First-principles data

Q: What does r²SCAN+rVV10 give for CuS2Br (space group P21/c)?
A: The hole effective mass along a is 0.89 m_e, the hole eff. mass (b direction) is 1.4 m_e and the mh* (⊥ ab plane) is 7.0 m_e.

Task: estimate the r²SCAN+rVV10 result for NiPS3 (space group C2/m).
Answer: effective mass of holes at 28° to the bc-plane normal 1.4 m_e, hole eff. mass (b direction) 1.4 m_e and mh* (28° from c) 6.9 m_e

Q: What does r²SCAN+rVV10 give for AgAuGa2Te4 (space group I-4)?
A: The ab-plane hole mass is 0.43 m_e and the effective hole mass along the crystallographic c axis is 0.19 m_e.

Task: estimate the r²SCAN+U result for YUO4 (space group R-3m).
Answer: ab-plane hole mass 4.0 m_e

Task: estimate the r²SCAN+rVV10 result for RbSn3As3 (space group Pnma).
Answer: effective hole mass along the crystallographic c axis 0.34 m_e, hole eff. mass (b direction) 0.54 m_e and hole effective mass along a 1.4 m_e

Q: What does DFT-r2SCAN give for Fr2Cu2F7 (space group C2/m)?
A: The effective hole mass along a direction 9° from the a axis is 4.1 m_e, the mh* (9° from c*) is 5.4 m_e and the hole eff. mass (b direction) is 17 m_e.

Q: What does r²SCAN+U give for FeCmO3 (space group Pnma)?
A: The hole eff. mass (b direction) is 4.2 m_e, the effective hole mass along the crystallographic c axis is 5.7 m_e and the hole effective mass along a is 7.3 m_e.

Q: What does r²SCAN+rVV10 give for HPOF2 (space group Pbca)?
A: The hole eff. mass (b direction) is 8.0 m_e and the hole effective mass along a is 11 m_e.